We ran r2SCAN on Ti-site Mn (Mn_Ti) in PbTi2SnO6 [Amm2] (1 in every 8 substituted) and found that its cell spin magnetic moment is 3 μB and its maximum local spin moment is 2.410 μB. When a neutral vacancy on the B sublattice (v_B) (3-fold site) in VB3 [C2/m] (24-site supercell) is calculated with HSE06, the near-Fermi-level density of states (DOS, window half-width ≈ 0.4 eV) is 0.202 states/eV per atom. We ran PBEsol on Sr-site Eu (Eu_Sr) (next to 12 Rh and 6 Zn) in Sr2Rh5Zn5 [Pmmm] (1 in every 4 substituted) and found that its unit cell dimension a is 4.015 Å, its lattice parameter b is 5.520 Å, its lattice constant c is 9.171 Å, its average of the 18 shortest interatomic distances from the doping site is 3.272 Å and its ΔV/V (per-atom volumes) is -0.551 %. We ran PET-MAD-S 1.6 (machine-learned potential) on a neutral vacancy on the Nb sublattice (V_Nb) in Nb2RhAl3 [P63/mmc] (36-atom supercell, elemental reference states) and found that its defect formation enthalpy ΔH_f is 3.4 eV. We ran r2SCAN on the (101) surface plane of Au5Ag4Ge [P4/mmm] (thickness t = 11.4 Å) and found that its work function Φ is 4.6 eV. We ran HISS on the (010) surface plane of K2S2O5 [P21/m] (thickness t = 9.2 Å) and found that its ionisation energy is 7.0 eV. When the (101) surface plane of ordered Ta0.8Nb0.2Mo [P4/mmm] (thickness t = 9.4 Å) is calculated with MVS, the near-Fermi-level density of states (DOS, window half-width ≈ 0.2 eV) is 0.797 states/eV per atom. We ran r2SCAN on Li-site Pb (Pb_Li) (next to 1 As, 3 Li and 2 Sb) in ordered CsLi2As0.5Sb0.5 [Pmm2] (1 in every 16 substituted) and found that its calculated largest gap near E_F is 1.014 eV and its calculated HOMO-LUMO gap is 0.000 eV. When a neutral vacancy on the Al sublattice (V_Al) (site 2 of 3) in ordered In0.5Ga0.125Al0.375N [Cm] (32-site supercell) is calculated with HSE06 (remark: doubtful: the cell, or its vacuum, may be too small for this result), the calculated largest gap near E_F is 1.562 eV, the calculated HOMO-LUMO gap is 1.562 eV, the cell spin magnetic moment is 1 μB and the maximum local spin moment is 0.733 μB. When a slab cut parallel to the (100) plane of Sc2Te (~8 Å thick, outermost Sc replaced by Al) is calculated with vdW-DF3-opt1, the work function Φ is 3.7 eV. When Bi-site Sn (Sn_Bi) in Cu2InBi2Se2O4 [I4/mmm] (1 in every 8 substituted) is calculated with HSE06 (remark: doubtful: it includes the strain energy of another functional's geometry), the substitution energy E_sub is 0.2 eV. We ran r2SCAN on SrZn2AlSi [I4mm] and found that its unit cell dimension a is 4.290 Å and its lattice constant c is 10.77 Å. When TaNb2Mo2W6 [Cm] is calculated with r²SCAN+rVV10, the near-Fermi-level density of states (DOS, window half-width ≈ 0.4 eV) is 0.424 states/eV per atom. We ran HSE06 on the (11-20) surface plane of ordered Mg0.5Cd0.5S0.75Te0.25 [R3m] (thickness t = 10.5 Å) and found that its ionisation energy is 6.0 eV. When BaSeP2O8 [C2/m] is calculated with r2SCAN, the mean interatomic distance between phosphorus and its 4 nearest neighbouring atoms is 1.541 Å. When a neutral vacancy on the Te sublattice (V_Te) in Ag3GaTe4 [I-42m] (32-site supercell) is calculated with LDA, the near-Fermi-level density of states (DOS, window half-width ≈ 0.4 eV) is 0.534 states/eV per atom. When the (110) surface plane of TiCu2Ga [Fm-3m] (thickness t = 6.3 Å) is calculated with HSE03 (remark: doubtful: it includes the strain energy of another functional's geometry), the surface energy is 1.8 J m⁻². We ran PBEsol on Ti5Ru4Pd [P4/mmm] and found that its formation energy from the elements is -0.7 eV/atom. We ran r2SCAN on the (010) surface of FeIr5 [Cm] (5.4 Å film) and found that its near-Fermi-level density of states (DOS, window half-width ≈ 0.2 eV) is 1.240 states/eV per atom, its spin polarisation near the Fermi level is -2.35 % and its maximum local spin moment is 3.335 μB. When the (010) surface plane of PbSnSSe [P21/m] (thickness t = 6.3 Å) is calculated with PBEsol, the E_vac − E_CBM is 4.0 eV. When the (100) surface plane of HfGe2BiO8 [I-4m2] (thickness t = 3.4 Å) is calculated with LDA, the near-Fermi-level density of states (DOS, window half-width ≈ 0.2 eV) is 0.232 states/eV per atom. We ran PBEsol on the (110) surface plane of NbAlC [P4/nmm] (thickness t = 8.9 Å) and found that its near-Fermi-level density of states (DOS, window half-width ≈ 0.2 eV) is 0.532 states/eV per atom. When the (100) surface plane of CaCu9Cd2 [P4/mbm] (thickness t = 12.4 Å) is calculated with r2SCAN, the near-Fermi-level density of states (DOS, window half-width ≈ 0.2 eV) is 0.298 states/eV per atom. We ran HSE06 on Ag-site Na (Na_Ag) in AgAlS2 [P3m1] (x_Na = 25%) and found that its calculated largest gap near E_F is 2.878 eV and its calculated HOMO-LUMO gap is 2.878 eV. Experimentally, undoped AgAlS2 (chalcopyrite, I-42d) has a band gap of 3.13 eV.